We ran HSE06 hybrid DFT on Pt5Sn2 in P4/mmm and found that its bulk modulus K is 195 GPa.
We ran DFT (PBEsol) on Sc4Pb3Ge5 in Cm and found that its bulk modulus K is 76 GPa.
When RhZnBi$_{4}$ in P4/mmm is calculated with DFT (PBEsol), the bulk modulus K is 72 GPa.
We ran PET-MAD-S 1.6 (machine-learned potential) on Ca$_{3}$Ag$_{6}$SnSi$_{5}$ in Fmm2 and found that its bulk modulus K is 75 GPa.
When PdPt$_{2}$NiGe$_{2}$ in P3m1 is calculated with MACE-MPA-0 (machine-learned potential), the bulk modulus K is 144 GPa.
Experiment gives CdGeAs2 (I-42d) a bulk modulus of 70 GPa. We ran DFT (PBEsol) on chalcopyrite cadmium germanium diarsenide and found that its bulk modulus K is 62 GPa.
We ran PET-OMat-S (machine-learned potential) on GaAl$_{4}$N$_{5}$ in I4/m and found that its bulk modulus K is 264 GPa.
When Cd$_{2}$Zn$_{3}$Hg$_{3}$S$_{6}$Se$_{2}$ in P1 is calculated with MACE-MPA-0 (machine-learned potential), the bulk modulus K is 52 GPa.